Zr2Te3 in C2/c
functional: r2SCAN+rVV10
N(EF) including spin-orbit coupling: 0.55 per eV per atom

monoclinic ReO2
functional: r2SCAN
N(EF) including spin-orbit coupling: 0.13 per eV per atom

NbV4W5 in P4/mmm
functional: r2SCAN
N(EF) including spin-orbit coupling: 0.79 per eV per atom
atomization energy per atom with SOC: 6.33 eV per atom

Hf4C3S in R-3m
functional: r2SCAN
N(EF) including spin-orbit coupling: 0.23 per eV per atom
atomization energy per atom with SOC: 7.47 eV per atom

rhombohedral W4Cr9 in R-3m
functional: r2SCAN
N(EF) including spin-orbit coupling: 0.61 per eV per atom
atomization energy per atom with SOC: 4.50 eV per atom

tetragonal TiFe2Pt9 in P4/mmm
functional: r2SCAN
N(EF) including spin-orbit coupling: 0.61 per eV per atom
atomization energy per atom with SOC: 5.51 eV per atom

TiNbNiAu in P4mm
functional: r2SCAN
N(EF) including spin-orbit coupling: 0.50 per eV per atom

Ca2Ir4ZnGe3 in P-4m2
functional: r2SCAN
N(EF) including spin-orbit coupling: 0.35 per eV per atom